{"compound": "OH-terminated amorphous SiO₂ (4.1 OH nm⁻²)", "system": "WCl5 adsorbed on a full inhibitor layer of acetic acid (bound by AcOH + OH* → C2H3O2* + H2O; 3.4 per nm²), less one molecule per cell,, supercell area 1.45 nm², p_gas = 10 Pa", "method": "transition-state theory on optB88-vdW//r2SCAN+rVV10", "remark": "not checked against measurements; one patch of a glass that a learned potential made; the slab has a lower form; with estimated vibrations", "log10 of the equilibrium fractional coverage by the intact molecule, ignoring reactions (400 °C)": -4.2}